LDA on r²SCAN+rVV10 geometries predicts that Cd in place of Zn at the 180° domain wall on (21-30) in wurtzite ZnO (an IDB* with a kink every 2½ cells, whose step moves those kinks, charge 0, one defect per 89 Å² of wall) (remark: not checked against measurements) has an E_b to the domain wall (positive if attractive) of 0.033 eV and a magnitude of the defect energy difference between the two domains of 0.001 eV.

r²SCAN+rVV10 predicts that Ti-for-Ga substitution at the (21-30) 180° domain wall of wurtzite-structure GaN (an IDB* with a kink every 2½ cells, whose step moves those kinks, charge +1, one defect per 87 Å² of wall) (remark: not checked against measurements; uncorrected for its images' field, which can attract the wall) has an E_b to the domain wall (positive if attractive) of 0.187 eV and a magnitude of the defect energy difference between the two domains of 0.000 eV.

PBEsol on r²SCAN+rVV10 geometries gives Al_Hf at the 180° domain wall on (010) in polar orthorhombic HfO2 (space group Pca2_1) (with the tetragonal pattern kept and the polar layers in register, at +1% biaxial strain across the polar axis, charge -1, defect at (0, 0, 0) of the non-polar parent's cell, one defect per 53 Å² of wall) (remark: not checked against measurements; uncorrected for its images' field, which can attract the wall) an E_b to the domain wall (positive if attractive) of 0.496 eV and a magnitude of the defect energy difference between the two domains of 0.000 eV.